Simulation summary

Calculations on an O atom (bonded to 2 In and 2 Zn at 1.89 to 2.29 Å) in a-In–Ga–Zn–O with cation ratio In:Ga:Zn = 2:1:1 (defect-free, quenched sample 5) with r²SCAN with semicore states (remark: such values missed their lab check; a learned potential made the glass) yield a ¹⁷O C_Q of 2.62 MHz.
With HSE06 on r²SCAN geometries, we obtain for an O atom (bonded to 1 In and 2 Zn; 2.70 Å from the defect) at an O vacancy (charge 0; the missing O was bonded to 1 In, 1 Ga and 1 Zn; nearest metals Zn at 1.3 Å, Ga at 2.0 Å, In at 2.4 Å, Ga at 3.2 Å and Ga at 3.5 Å) in amorphous InGaZnO4 (cooled at 270 K/ps) (remark: such values missed their lab check; a learned potential made the glass) a ¹⁷O C_Q of 4.57 MHz.
Calculations on an O atom (neighbours Zn at 1.90 Å (which has 4 O), Zn at 1.95 Å (4 O), Zn at 2.13 Å (4 O), In at 2.15 Å (6 O); 2.44 Å from the defect) at interstitial H (charge -1; as H on metal; nearest metals Zn at 1.7 Å, Zn at 1.7 Å, Zn at 2.6 Å, Zn at 2.6 Å and Zn at 2.7 Å) in amorphous In-Zn oxide (In:Zn = 1:3) with r2SCAN (remark: such values missed their lab check; a learned potential made the glass; usually not the lowest form at this charge) yield a ¹⁷O C_Q of -1.04 MHz and an EFG tensor asymmetry of 0.59.
Calculations on an O atom (bonded to 3 Ga at 1.86 to 2.02 Å) in a-Ga<sub>2</sub>O<sub>3</sub> (defect-free, quenched sample 1) with r²SCAN with semicore states (remark: such values missed their lab check; a learned potential made the glass) yield a ¹⁷O C_Q of 4.30 MHz.
With r2SCAN, we obtain for an O atom (bonded to 3 In and 1 Ga at 1.89 to 2.30 Å) in amorphous InGaO_x (In/Ga = 1/1) (defect-free, quenched sample 3) (remark: such values missed their lab check; a learned potential made the glass) a ¹⁷O C_Q of 2.50 MHz and an EFG tensor asymmetry of 0.38.
With r2SCAN, we obtain for an O atom (bonded to 1 In and 2 Ga; 2.83 Å from the defect) at an O vacancy holding one H (charge +1; as H on metal; the missing O was bonded to 1 In, 2 Ga and 1 Zn; nearest metals Ga at 1.8 Å, In at 2.0 Å, Ga at 2.5 Å, Zn at 2.6 Å and Ga at 3.7 Å) in amorphous In-Ga-Zn oxide (In:Ga:Zn = 1:2:1) (remark: such values missed their lab check; a learned potential made the glass) a ¹⁷O C_Q of 4.96 MHz and an EFG tensor asymmetry of 0.69.
Calculations on an O atom (bonded to 1 In, 1 Ga and 2 Zn; 2.73 Å from the defect) at an O vacancy holding one H (charge -1; as H on metal; the missing O was bonded to 2 In, 1 Ga and 1 Zn; nearest metals Zn at 1.9 Å, In at 2.0 Å, In at 2.5 Å, Ga at 2.6 Å and Zn at 3.2 Å) in a-In–Ga–Zn–O with cation ratio In:Ga:Zn = 2:1:2 with LAK on r²SCAN geometries (remark: such values missed their lab check; a learned potential made the glass; metals trap two of the electrons, and in HSE06 such forms are almost never as stable as charge +1) yield a ¹⁷O C_Q of -1.50 MHz.
Calculations on an O atom (neighbours Zn at 1.91 Å (which has 3 O), Zn at 1.96 Å (5 O), In at 2.08 Å (4 O); 2.77 Å from the defect) at an O vacancy (charge 0; the missing O was bonded to 1 In, 1 Ga and 2 Zn; nearest metals Ga at 1.7 Å, Zn at 1.7 Å, Zn at 1.9 Å, In at 2.8 Å and Ga at 3.5 Å) in a-In–Ga–Zn–O with cation ratio In:Ga:Zn = 1:3:6 with r2SCAN (remark: such values missed their lab check; a learned potential made the glass) yield a ¹⁷O C_Q of 5.76 MHz and an EFG tensor asymmetry of 0.30.
Calculations on an O atom (bonded to 1 In, 1 Ga and 2 Zn; 3.30 Å from the defect) at interstitial H (charge +1; as a hydroxyl; nearest metals In at 2.6 Å, Zn at 2.6 Å, In at 2.6 Å, In at 2.6 Å and In at 2.7 Å) in a-In–Ga–Zn–O with cation ratio In:Ga:Zn = 5:1:3 with LAK on r²SCAN geometries (remark: such values missed their lab check; a learned potential made the glass; the sign means little, as η is near 1) yield a ¹⁷O C_Q of -2.01 MHz.
Calculations on an O atom (bonded to 1 Ga and 3 Zn; 3.55 Å from the defect) at interstitial H (charge +1; as a hydroxyl; nearest metals Ga at 2.4 Å, Zn at 2.5 Å, Zn at 2.6 Å, Ga at 2.8 Å and Zn at 3.1 Å) in amorphous GaZnO_x (Ga/Zn = 1/2) with HSE06 on r²SCAN geometries (remark: such values missed their lab check; a learned potential made the glass) yield a ¹⁷O C_Q of -2.72 MHz.
Calculations on an O atom (bonded to 2 In and 1 Ga at 1.94 to 2.20 Å) in a-In–Ga–Zn–O with cation ratio In:Ga:Zn = 2:2:1 (defect-free, quenched sample 8) with r2SCAN (remark: such values missed their lab check; a learned potential made the glass) yield a ¹⁷O C_Q of 4.53 MHz and an EFG tensor asymmetry of 0.87.
With r2SCAN, we obtain for an O atom (bonded to 2 In and 2 Ga at 1.86 to 2.44 Å) in amorphous InGaO_x (In/Ga = 2/1) (defect-free, quenched sample 2) (remark: such values missed their lab check; a learned potential made the glass) a ¹⁷O C_Q of 2.59 MHz and an EFG tensor asymmetry of 0.71.
Calculations on an O atom (bonded to 4 In; 3.98 Å from the defect) (the higher in coupling of 2 such) at an O vacancy holding one H (charge +1; as H on metal; the missing O was bonded to 3 In; nearest metals In at 2.3 Å, In at 2.7 Å, In at 2.8 Å, In at 2.8 Å and In at 3.6 Å) in a-In<sub>2</sub>O<sub>3</sub> with HSE06 on r²SCAN geometries (remark: such values missed their lab check; a learned potential made the glass) yield a ¹⁷O C_Q of 2.05 MHz.
Calculations on an O atom (bonded to 1 In and 3 Zn; 3.69 Å from the defect) at an O vacancy (charge +2; the missing O was bonded to 2 In and 1 Ga; nearest metals Ga at 2.4 Å, In at 2.6 Å, Ga at 3.2 Å, In at 3.3 Å and Zn at 3.4 Å) in amorphous In-Ga-Zn oxide (In:Ga:Zn = 3:1:2) with HSE06 on r²SCAN geometries (remark: such values missed their lab check; a learned potential made the glass) yield a ¹⁷O C_Q of 3.21 MHz.
With r2SCAN, we obtain for an O atom (bonded to 4 In; 3.18 Å from the defect) at an O vacancy holding two H (charge +2; as one H on metal and a hydroxyl; the missing O was bonded to 4 In; nearest metals In at 2.1 Å, In at 2.2 Å, In at 2.3 Å, In at 2.7 Å and In at 3.6 Å) in a-In–Ga–Zn–O with cation ratio In:Ga:Zn = 4:1:1 (remark: such values missed their lab check; a learned potential made the glass; includes a lasting rearrangement of the glass) a ¹⁷O C_Q of -2.47 MHz and an EFG tensor asymmetry of 0.79.
Calculations on an O atom (bonded to 3 Ga at 1.81 to 2.04 Å) in amorphous In-Ga oxide (In:Ga = 1:5) (defect-free, quenched sample 2) with r2SCAN (remark: such values missed their lab check; a learned potential made the glass) yield a ¹⁷O C_Q of 4.81 MHz and an EFG tensor asymmetry of 0.51.
With LAK on r²SCAN geometries, we obtain for an O atom (bonded to 3 In and 1 Zn; 3.80 Å from the defect) at interstitial H (charge +1; as a hydroxyl; nearest metals Zn at 2.4 Å, Zn at 2.5 Å, Zn at 2.6 Å, Zn at 2.6 Å and Zn at 2.7 Å) in amorphous In-Zn oxide (In:Zn = 1:5) (remark: such values missed their lab check; a learned potential made the glass; includes a lasting rearrangement of the glass; the sign means little, as η is near 1) a ¹⁷O C_Q of -2.39 MHz.
With HSE06 on r²SCAN geometries, we obtain for an O atom (bonded to 4 Zn; 3.49 Å from the defect) at an O vacancy (charge +2; the missing O was bonded to 2 In and 2 Zn; nearest metals Zn at 2.0 Å, Zn at 2.4 Å, In at 2.4 Å, In at 2.7 Å and Zn at 3.0 Å) in amorphous In-Ga-Zn oxide (In:Ga:Zn = 5:1:6) (remark: such values missed their lab check; a learned potential made the glass) a ¹⁷O C_Q of -3.63 MHz.
Calculations on an O atom (bonded to 3 In; 2.67 Å from the defect) at an O vacancy (charge +2; the missing O was bonded to 4 In; nearest metals In at 2.1 Å, In at 2.3 Å, In at 2.6 Å, In at 2.7 Å and Zn at 3.0 Å) in amorphous InZnO_x (In/Zn = 1/1) with r2SCAN (remark: such values missed their lab check; a learned potential made the glass; includes a lasting rearrangement of the glass) yield a ¹⁷O C_Q of 4.43 MHz and an EFG tensor asymmetry of 0.13.
Calculations on an O atom (bonded to 2 Ga and 1 Zn; 3.50 Å from the defect) at an O vacancy holding one H (charge +1; as H on metal; the missing O was bonded to 2 Ga and 1 Zn; nearest metals Ga at 1.8 Å, Zn at 2.0 Å, Ga at 2.5 Å, Zn at 3.1 Å and Ga at 3.3 Å) in amorphous Ga-Zn oxide (Ga:Zn = 2:1) with r2SCAN (remark: such values missed their lab check; a learned potential made the glass) yield a ¹⁷O C_Q of 4.60 MHz and an EFG tensor asymmetry of 0.74.
With LAK on r²SCAN geometries, we obtain for an O atom (bonded to 2 In, 1 Ga and 1 Zn; 3.62 Å from the defect) at interstitial H (charge +1; as a hydroxyl; nearest metals In at 2.4 Å, In at 2.8 Å, Zn at 2.8 Å, In at 2.8 Å and In at 2.9 Å) in a-In–Ga–Zn–O with cation ratio In:Ga:Zn = 3:1:1 (remark: such values missed their lab check; a learned potential made the glass; the sign means little, as η is near 1) a ¹⁷O C_Q of -1.15 MHz.
With r2SCAN, we obtain for an O atom (bonded to 3 Ga and 1 Zn at 1.90 to 2.03 Å) in amorphous GaZnO_x (Ga/Zn = 5/1) (defect-free, quenched sample 1) (remark: such values missed their lab check; a learned potential made the glass) a ¹⁷O C_Q of -1.66 MHz and an EFG tensor asymmetry of 0.72.
Calculations on an O atom (bonded to 1 In and 3 Zn; 3.01 Å from the defect) at an O vacancy holding two H (charge 0; as two H on metals; the missing O was bonded to 2 In, 1 Ga and 1 Zn; nearest metals In at 1.6 Å, Ga at 1.8 Å, Zn at 2.7 Å, In at 3.3 Å and Ga at 3.8 Å) in a-In–Ga–Zn–O with cation ratio In:Ga:Zn = 1:3:2 with LAK on r²SCAN geometries (remark: such values missed their lab check; a learned potential made the glass; the structure isn't a minimum in HSE06; includes a lasting rearrangement of the glass) yield a ¹⁷O C_Q of -3.05 MHz.
With HSE06 on r²SCAN geometries, we obtain for an O atom (bonded to 3 In and 1 Zn at 1.99 to 2.21 Å) in amorphous InZnO_x (In/Zn = 2/1) (defect-free, quenched sample 1) (remark: such values missed their lab check; a learned potential made the glass) a ¹⁷O C_Q of 1.79 MHz.